First-principles data

Crystal & Space group & Case & Method & Remark & Result \\
\hline
CrScNa$_{2}$Se$_{4}$ & P2/m, no. 10 & spins parallel & r²SCAN & - & volume per atom 22 Å^3/atom \\
Ti2Ni4CdGa & P4/mmm & on the lattice of Ti2Ni4InGa & MS1 & - & electronic density of states near the Fermi level (within about 0.2 eV) 1.022 states/eV per atom \\
La$_2$NiPdZn & Imm2, orthorhombic & - & optB86b-vdW & doubtful: it includes the strain energy of another functional's geometry & enthalpy of formation -0.5 eV/atom \\
TiSnPtS$_6$ & R3, rhombohedral & +2% biaxial strain in the (0001) plane & PET-OMAD-S+D3(BJ) (machine-learned potential) & doubtful: it relaxed to a cell whose proportions differ from the given one's by over 8% & volume per atom 19 Å^3/atom \\
Ta$_2$NbRu$_3$ & P4/mmm, tetragonal & - & r²SCAN & - & electronic density of states near the Fermi level (within about 0.2 eV) 0.628 states/eV per atom \\
MgPt$_2$Ni & P4/mmm, tetragonal & spins ferromagnetic & PBEsol & - & polycrystalline shear wave velocity 2.399 km/s; Debye temperature from elastic constants 332.2 K \\
TaPd & P4/mmm & - & LDA+SOC & - & electronic density of states near the Fermi level (within about 0.2 eV) 0.767 states/eV per atom \\
Sn4Se3Te & - & sheet, +2.25% biaxial strain in its plane & PBEsol & - & calculated direct gap E$_g$,dir 0.771 eV \\